First-principles data

CdIn₄Sb₄S (010) (Cm) by r2SCAN+rVV10 => surface energy 0.54 J/m2
Ba₂Sc₂O₅ (210) (Pbam) by r²SCAN => surface energy 0.95 J/m2
PdZn₄ (101) (I4/m) by r²SCAN => surface energy 1.26 J/m2
ordered Mg₀.₂Hg₀.₈Te (510) (Cmc2₁) by r2SCAN+rVV10 => surface energy 0.25 J/m2